First-principles data

r²SCAN predicts that orthorhombic Ta11Cr (Cmmm) ((001) biaxial strain, ε∥ = +2.4%, ε⊥ = 0) has a calculated Eg of 0.0 eV.